DFT results

Zn2NI [#62] | DD-r2SCANH with spin-orbit coupling | calculated bandgap energy 3.3 eV
double perovskite Ca2AlTaO6 | HSE06 | calculated bandgap energy 5.9 eV
K3SbO4 [#13] | HSE06 | calculated bandgap energy 3.8 eV
HgBeSi2N4 [I-4] | r²SCAN | calculated bandgap energy 2.4 eV